Calculated properties

Crystal  Case  Theory  Remark  Ga 1s XPS binding energy shift (initial-state approximation) referenced to the mean of all Ga sites in the defect-free film [eV]  ΔEB(Ga 1s, initial state) with respect to the same site in the defect-free cell [eV]
amorphous In-Ga mixed oxide with a molar In-to-Ga ratio of 1:5  Ga atom (bonded to 4 O; 2.80 Å from the defect) at an O vacancy holding two H (charge +2; as one H on metal and a hydroxyl; the missing O was bonded to 3 Ga; nearest metals Ga at 2.0 Å, Ga at 2.2 Å, Ga at 2.6 Å, Ga at 3.2 Å and Ga at 3.4 Å)  r2SCAN meta-GGA  not checked against measurements; a learned potential made the glass; without the cell's charged background, about 0.2 eV higher per unit of positive charge; with the core hole its sign may differ  0.46  0.20
non-crystalline InGaZnO4 formed by cooling at 3 kelvin per picosecond  Ga atom (bonded to 4 O; to 5 O without the defect; 2.38 Å from the defect) at an O vacancy holding one H (charge -1; as H on metal; the missing O was bonded to 3 Ga; nearest metals Ga at 1.9 Å, Ga at 2.4 Å, Ga at 2.5 Å, Ga at 2.7 Å and Zn at 3.4 Å)  r2SCAN meta-GGA  not checked against measurements; a learned potential made the glass; it may ionize in a larger cell; metals trap two of the electrons, and in HSE06 such forms are almost never as stable as charge +1; without the cell's charged background, about 0.2 eV higher per unit of positive charge; with the core hole its sign may differ  0.32  0.24
amorphous phase of In-Ga-Zn-O with 1:3:2 cation stoichiometry  Ga atom (with a share of the trapped electrons; neighbours O at 1.90, 1.92 and 1.93 Å; nearest metal Ga at 2.57 Å; 1.55 Å from the defect) at an O vacancy (charge 0; the missing O was bonded to 2 Ga and 1 Zn; nearest metals Ga at 1.5 Å, Ga at 1.8 Å, Zn at 2.7 Å, Ga at 3.4 Å and Zn at 3.5 Å)  r2SCAN meta-GGA  not checked against measurements; a learned potential made the glass; with the core hole its sign may differ  0.16  0.47
amorphous Ga-Zn mixed oxide with a molar Ga-to-Zn ratio of 5:1  Ga atom (bonded to 6 O; to 5 O without the defect; 3.56 Å from the defect) at interstitial H (charge -1; as H on metal; nearest metals Ga at 1.5 Å, Ga at 2.0 Å, Ga at 3.2 Å, Zn at 3.3 Å and Ga at 3.6 Å)  r2SCAN meta-GGA  not checked against measurements; a learned potential made the glass; usually not the lowest form at this charge; includes a lasting rearrangement of the glass; without the cell's charged background, about 0.2 eV higher per unit of positive charge; with the core hole its sign may differ  -0.16  -0.55